First-principles data

Task: estimate the r2SCAN+U+rVV10 result for Ni₃Na₂O₅ in C2/m.
Answer: K0 142 GPa

Q: What does r2SCAN meta-GGA give for Fe₄TmB in P6/mmm?
A: The K0 is 158 GPa.